TiN (Fm-3m), substitutional Pt on the Ti site at the maximum of the generalized stacking fault energy (GSFE) curve for 1/2[1-10] slip on the (110) plane by RPBE on r2SCAN geometries (remark: not checked against measurements; a lower structure may be missing) → ΔE_seg (site adjacent to the fault plane, nearest position, negative = segregation favored) -2.000 eV, E_seg at the most stable site near the fault, negative for binding -2.531 eV
SiI4(ads) → SiI3(ads) + I(ads) on Si-terminated C54-phase TiSi2(111) by harmonic transition-state theory on rev-vdW-DF2 (remark: this method missed its lab check on barriers; the saddle is mainly another motion than the bond's breaking) → log₁₀ of the forward rate constant k_f (s⁻¹) at 200 °C 12.0, log₁₀ of the forward rate constant k_f (s⁻¹) at 300 °C 12.1, log₁₀ of the forward rate constant k_f (s⁻¹) at 400 °C 12.2, lg(k_rev/s⁻¹) at 300 °C, site-normalised, unit coverages 0.3, log10 of the probability of reaction per surface impingement from the gas at 300 °C 0.0
gas-phase reaction PH2Cl → PH + HCl by ωB97M-V → magnitude of the imaginary frequency at the transition state 626 1/cm, d(P-H) of the breaking bond in the transition state 2.248 angstrom, d(P-Cl) of the breaking bond in the transition state 2.422 angstrom, R_TS(Cl-H) for bond formation 1.307 angstrom
AlCl3 adsorbate on a (111) diamond face whose top carbon atoms each carry one hydrogen atom, intact molecule, surface coverage 1.14 nm^-2 by r2SCAN+rVV10 (remark: not checked against measurements; counts from the monomer, though the vapour can be largely dimers) → ΔE_ads (negative means binding) -0.47 eV
cubic In2O3, N-Si pair (N_O–Si_In), charge +3, spin 1/2, on the In site with 6 O at a mean 2.19 Å, about C1 symmetry, nucleus: In with 5 O at 2.09 to 2.31 Å, 3.56 Å from the atom with the most spin by DD-PBE0 on HSE06 geometries → atomic spin population (Voronoi partitioning) -0.001 electrons
amorphous mixed oxide of indium, gallium and zinc in the atomic proportions 2:1:2, Ga atom (neighbours O at 1.89, 1.90 and 1.91 Å; nearest metal Zn at 3.02 Å; 1.78 Å from the defect) with the most spin in its sphere at an O vacancy (charge +1; the missing O was bonded to 3 In and 1 Ga; nearest metals Ga at 1.8 Å, In at 2.4 Å, In at 2.4 Å, In at 2.5 Å and Ga at 3.6 Å) by r2SCAN (remark: not checked against measurements; a learned potential made the glass; this method's Ga and In couplings were 30 to 70% too small in two measured radicals; the isotropic part lacks core polarization; this form is never the stable one in HSE06) → Ga-69 isotropic HFCC 2283 MHz, principal ⁶⁹Ga hyperfine coupling constant of smallest magnitude 2212 MHz, gallium-69 principal hyperfine parameter A of intermediate magnitude 2214 MHz, largest-magnitude ⁶⁹Ga A-tensor principal component 2422 MHz
reaction [Ag(H2O)5]⁺ + CN⁻ ⇌ [Ag(CN)(H2O)2] + 3 H2O in aqueous solution, ligand, in any protonation state: cyanide by r2SCAN-D4/SMD//B3LYP-D4 with no outer waters (remark: the same calculation in ωB97M-V/SMD missed its lab check; the method's mean absolute error on like measurements is 8.8 log units; a structure keeps a stray imaginary mode) → log K for binding at 25 °C 21.0
a-WO3 with 4.1 OH/nm² (W native oxide model), reaction MoF6 → MoF5* + F*, 1.46 nm² supercell by HSE06-D3(BJ)//r2SCAN+rVV10 (remark: not checked against measurements; one patch of a glass that a learned potential made) → reaction energy from the separated reactants to the adsorbed products -0.81 eV
COOH* dissociation to COH* + O* at the (0001) surface of cobalt by RPBE//rev-vdW-DF2 → barrier height from the adsorbed reactant to the transition state 1.04 eV
slab of Si(111) whose top-layer atoms are each capped with one H, etch step (*Si)SiH2Cl → *SiCl + SiH2(g) (SiH2 leaving), 1.15 nm² surface cell by HSE06-D3(BJ)//r2SCAN+rVV10 with a ωB97M-V cluster correction (remark: r2SCAN+rVV10 missed its lab check on barriers; a lower path may exist; the products lie above the transition state; the saddle covers only part of the step; the saddle may be that of another motion) → energy barrier 2.18 eV, maximum energy increase from any state to any later state along the reaction path, counting desorption 2.69 eV
gas-phase reaction Ti(C5Me5)Et3 → Ti(C5Me5)HEt2 + C2H4 by r2SCAN-D4//PBE0-D3(BJ) (remark: not checked against measurements) → ΔrH(298 K) 107.2 kJ mol⁻¹
the reaction cyclo[CH2CH2CH2CHCH]* → cyclo[CH2CH2CHCHCH]* + H* on Si-terminated PtSi(011) (axes b < a < c) by RPBE//rev-vdW-DF2 (remark: not checked against measurements) → ΔE_rxn (species adsorbed separately) 0.03 eV
zincite (ZnO), Pt incorporated on the Zn sublattice, charge +2, spin 1, about C3v symmetry, nucleus: Zn with 4 O at 1.94 to 2.02 Å, 3.36 Å from the atom with the most spin, mean of 6 alike by HSE06 (remark: the ground state is unsure; the isotropic part lacks core polarization) → zinc-67 hyperfine interaction along the principal axis of weakest coupling -0.02 MHz, intermediate-magnitude principal value of the ⁶⁷Zn hyperfine tensor -1.33 MHz, largest-magnitude principal value of the ⁶⁷Zn hyperfine tensor -2.40 MHz
SiF2I2(ads) → SiF2I(ads) + I(ads) on NiSi(111) with mixed Ni/Si termination by rev-vdW-DF2 (remark: this method missed its lab check) → barrier height from the adsorbed reactant to the transition state 0.19 eV, E_TS − E(gas-phase reactant) -0.38 eV
glassy InGaZnO4, In atom (bonded to 5 O; 2.81 Å from the defect) at an O vacancy holding one H (charge -1; as H on metal; the missing O was bonded to 3 In and 1 Zn; nearest metals In at 2.1 Å, Zn at 2.3 Å, In at 2.5 Å, In at 2.8 Å and Ga at 3.0 Å) by r2SCAN (remark: such values missed their lab check, which had only other elements; a learned potential made the glass; it may ionize in a larger cell; metals trap two of the electrons, and in HSE06 such forms are almost never as stable as charge +1; includes a lasting rearrangement of the glass; the sign means little, as η is near 1) → ¹¹⁵In NMR quadrupolar coupling parameter C_Q 163 MHz, electric field gradient asymmetry parameter 0.98
ionizing collision of an electron with a free SO2F2 molecule producing SOF2 + O⁺ + 2e by ωB97M-V//ωB97X-D3(BJ) (remark: not checked against measurements) → 0 K thermochemical limit for the reaction 17.88 eV
InAs (P63mc), extrinsic stacking fault on (0001) by LDA on r2SCAN geometries (remark: not checked against measurements) → planar fault energy -53.4 mJ/m²
amorphous indium zinc oxide with an atomic In:Zn ratio of 5:1, In atom (bonded to 5 O; to 6 O without the defect; 2.71 Å from the defect) at an O vacancy holding two H (charge +2; as one H on metal and a hydroxyl; the missing O was bonded to 4 In and 1 Zn; nearest metals Zn at 2.0 Å, In at 2.3 Å, In at 2.6 Å, In at 2.7 Å and In at 2.8 Å) by HSE06 on r2SCAN geometries (remark: such values missed their lab check, which had only other elements; a learned potential made the glass; the sign means little, as η is near 1) → ¹¹⁵In NMR quadrupolar coupling parameter C_Q -155 MHz
monoclinic HfO2 (P21/c), Si on Hf's site next to interstitial H, charge 0, spin 1/2, about C1 symmetry, nucleus: O with 1 Si at 1.64 Å and 2 Hf at 2.11 to 2.21 Å, 1.64 Å from the atom with the most spin by r2SCAN on HSE06 geometries (remark: this charge is never the stable one; in a test radical the isotropic part was over 25% off the all-electron value) → isotropic ¹⁷O hyperfine constant A_iso -45.6 MHz, electron–nuclear dipolar coupling constant T for ¹⁷O (A∥ = A_iso + 2T) -8.52 MHz
α-quartz SiO2 (P3_221), Se incorporated on the O sublattice, overall spin moment 1 μB when the defect charge is -1, 0 μB when it is -2, metastable arrangement when it is -2 by r2SCAN (remark: one charge is never the lowest (negative U); it has rearranged away from the named sites; one vibration describes it poorly; one charge would lose its carrier to a band; from an extrapolated curve; such barriers missed their lab check, and real ones can be far lower) → electron capture barrier from Marcus theory (initial charge state -1) 0.65 eV
electron-impact ion-pair formation from gas-phase RuOF2 giving RuOF⁺ and F⁻ by ωB97M-V//ωB97X-D3(BJ) (remark: not checked against measurements) → 0 K thermochemical limit for the reaction 9.92 eV
the gas-phase dissociative ionization e⁻ + MoCp2Br2 → MoCpBr2⁺ + Cp + 2 e⁻ by ωB97M-V//ωB97X-D3(BJ) (remark: not checked against measurements) → 0 K thermochemical limit for the reaction 10.01 eV
Σ33 (118)[1-10] symmetric tilt grain boundary in bcc Ta by PBEsol + Landauer transport (remark: the same calculation in r2SCAN missed its lab check) → area-specific resistance 0.604 fΩ m², electron reflection coefficient R (mean) 52.3 %, Landauer conductance per unit area 0.8658 ×10¹⁵ S/m²
CH3C(CH2)CCH on the Ru/Si-terminated CsCl-type RuSi(110) surface by RPBE//rev-vdW-DF2 (remark: the same calculation in rev-vdW-DF2 missed its lab check) → binding energy to the surface (negative if bound) -0.98 eV, formation energy with CH4(g) and H2(g) as reference states 6.79 eV
Al(N(CH3)2)2(Me-amd)* on Al–Co-terminated CoAl(110), Me-amd: N,N'-dimethylacetamidinate by detailed balance with unit sticking on optB88-vdW//rev-vdW-DF2 (remark: the same calculation in rev-vdW-DF2 missed its lab check on binding energies) → log10 of the desorption rate constant in s⁻¹ at 200 °C -1.0, log10 of the desorption rate constant in s⁻¹ at 300 °C 3.0, log10 of the desorption rate constant in s⁻¹ at 400 °C 5.8
the gas-phase reaction MoCl5 + NH3 → MoCl4(NH2) + HCl by PBE0-D3(BJ) (remark: not checked against measurements) → ΔrH(298 K) -15.8 kJ mol⁻¹, entropy of reaction at 298 K and 1 bar -3 J/(mol K)
the gas-phase dissociation Si(NH2)(NMe2)⁺ → Si(NMe2) + NH2⁺ by ωB97M-V//ωB97X-D3(BJ) (remark: not checked against measurements) → D(0 K) 7.42 eV
the gas-phase reaction Zr(iBu)(NMe2)3 → ZrH(NMe2)3 + Me2C=CH2 by ωB97M(2)//PBE0-D3(BJ) (remark: not checked against measurements) → ΔrH(298 K) 100.2 kJ mol⁻¹
epsilon-ZrH2 by PBEsol + Boltzmann transport with electron-phonon scattering (remark: the same calculation in r2SCAN missed its lab check on Hall coefficients for a constant mean free path) → normal Hall coefficient at 295 K (low field along a, negative for n-type conduction) -5.43 ×10⁻¹⁰ m³/C, weak-field ordinary Hall constant at 295 K for a c-axis field (positive if hole-like) -12.9 ×10⁻¹⁰ m³/C, ordinary ⟨R_H⟩ (295 K, B → 0, orientation average) -7.90 ×10⁻¹⁰ m³/C, phonon-limited Hall mobility at 295 K from direction-averaged transport coefficients 62 cm²/(V s)
gas-phase reaction CH3N(CH3)CH2CHNCH3 → HN(CH3)2 + CH3NCCH2 by r2SCAN-D4//PBE0-D3(BJ) (remark: not checked against measurements) → heat of reaction, ΔH, at 298 K 86.0 kJ mol⁻¹
gas-phase abstraction Ir(EtCp)(cod) + CH3 → Ir(cyclo[CH2CH2CHCHCH2CHCHCH])(EtCp) + CH4, cod: 1,5-cyclooctadiene by transition-state theory with Eckart tunneling on PW6B95-D3(BJ)//ωB97X-D3(BJ) (remark: not checked against measurements) → log10 of the high-pressure-limit rate constant (cm³ molecule⁻¹ s⁻¹) at 100 °C -16.1, log10 of the high-pressure-limit rate constant (cm³ molecule⁻¹ s⁻¹) at 200 °C -15.6, log10 of the high-pressure-limit rate constant (cm³ molecule⁻¹ s⁻¹) at 300 °C -15.2, log10 of the high-pressure-limit rate constant (cm³ molecule⁻¹ s⁻¹) at 400 °C -14.8
corundum-type Ga2O3, La incorporated on the Ga sublattice, atoms exchanged with reservoirs of the pure elements by HSE06 (remark: a hybrid suits this metal reservoir poorly; not checked against measurements) → ΔH_f (E_F = E_VBM + E_g/2) -1.58 eV, q minimizing the formation energy E_f(q) at E_F = E_g/2 above the VBM 0.00 e, defect formation energy ΔH_D,q (q = +3, E_F = E_V) -3.11 eV, defect formation energy ΔH_D,q (q = +1, E_F = E_V) -2.24 eV, defect formation energy ΔH_D,q (q = 0, E_F = E_V) -1.58 eV